Calculated properties

According to r²SCAN, Cd$_{3}$In (Pm-3m) has a density of states within about 0.2 eV of the Fermi energy of 0.325 states/eV per atom and a mean carrier speed at the Fermi energy of 14.76 10⁵ m/s.

At the GGA-PBEsol level, FeRu$_{4}$In$_{5}$ (P4/mmm) (at the lattice parameters of FeCo$_{4}$In$_{5}$) shows a density of states within about 0.2 eV of the Fermi energy of 1.045 states/eV per atom, a spin polarization near the Fermi level of -27.09 % and a largest single-site spin moment (m$_{max}$) of 1.752 Bohr magnetons.

According to DFT-LDA, Y$_{2}$FeMoCSi$_{2}$ (Cm) has a density of states within about 0.2 eV of the Fermi energy of 0.656 states/eV per atom.

According to DFT-LDA, V$_{3}$Cr$_{2}$ (R-3m) (at the lattice parameters of V$_{3}$Mo$_{2}$) has a density of states within about 0.2 eV of the Fermi energy of 1.180 states/eV per atom.

At the MS0 level, Mn$_{2}$Ru$_{4}$SiGe (P4/mmm) (at the lattice parameters of Mn$_{2}$Co$_{4}$SiGe) shows a density of states within about 0.2 eV of the Fermi energy of 0.453 states/eV per atom, a spin polarization near the Fermi level of 98.46 % and a largest single-site spin moment (m$_{max}$) of 2.960 Bohr magnetons.

According to DFT-LDA, Bi$_{2}$RuTiO$_{6}$ (C2/m) (pressure: 16 GPa) has a density of states within about 0.2 eV of the Fermi energy of 0.336 states/eV per atom.

According to GGA-PBEsol, Cr$_{3}$Fe (Pm-3n) (remark: doubtful) has a density of states within about 0.2 eV of the Fermi energy of 1.613 states/eV per atom, a G$_{VRH}$ of 138.7 GPa, a Hill Young's modulus E$_{H}$ of 358.5 GPa, an elastic stiffness coefficient c$_{11}$ of 522.1 GPa, an elastic stiffness coefficient c$_{12}$ of 171.6 GPa and an elastic stiffness coefficient c$_{44}$ of 118.5 GPa.

According to r²SCAN, La$_{3}$Ru$_{2}$Ge$_{3}$ (C2/m) has a density of states within about 0.2 eV of the Fermi energy of 0.474 states/eV per atom, a G$_{VRH}$ of 34.15 GPa, a Hill Young's modulus E$_{H}$ of 86.67 GPa, an isotropic Poisson ratio (VRH) of 0.269, an isotropic aggregate V$_{P}$ of 3.835 km s⁻¹ and a transverse sound velocity v$_{t}$ of the polycrystalline aggregate of 2.155 km s⁻¹.

At the HSE level, Ag4Cd4Bi (I4/mmm) shows a density of states within about 0.2 eV of the Fermi energy of 0.254 states/eV per atom.

According to rSCAN, CsCl-type PdIn has a density of states within about 0.2 eV of the Fermi energy of 0.315 states/eV per atom and a mean carrier speed at the Fermi energy of 11.01 10⁵ m/s.

At the OFR2 level, YRu$_{2}$GeP (I4mm) shows a density of states within about 0.2 eV of the Fermi energy of 0.347 states/eV per atom.

According to GGA-PBEsol, MgIrSn$_{2}$ (Cmcm) has a density of states within about 0.2 eV of the Fermi energy of 0.286 states/eV per atom.

According to v2-sregTM, CrFe3Te4 (P-43m) (-3% biaxial strain in the (001) plane) (remark: doubtful: the cells may be in different spin or electronic states, so their differences needn't come from the stated change) has a density of states within about 0.2 eV of the Fermi energy of 0.576 states/eV per atom, a spin polarization near the Fermi level of -29.62 % and a largest single-site spin moment (m$_{max}$) of 2.342 Bohr magnetons.

According to r²SCAN, Au$_{2}$CoSn (P4/mmm) has a density of states within about 0.2 eV of the Fermi energy of 0.859 states/eV per atom, a mean carrier speed at the Fermi energy of 3.569 10⁵ m/s, a spin polarization near the Fermi level of -66.74 % and a largest single-site spin moment (m$_{max}$) of 1.974 Bohr magnetons.

According to optB88-vdW, TiHf$_{2}$TaSi$_{4}$ (Pmmm) (uniaxially strained by +0.75% along [100]) has a density of states within about 0.2 eV of the Fermi energy of 0.516 states/eV per atom.

According to r²SCAN, V$_{3}$Cr$_{2}$C$_{2}$N$_{3}$ (R3m) (remark: doubtful) has a density of states within about 0.2 eV of the Fermi energy of 0.483 states/eV per atom, a spin polarization near the Fermi level of 9.27 % and a largest single-site spin moment (m$_{max}$) of 2.688 Bohr magnetons.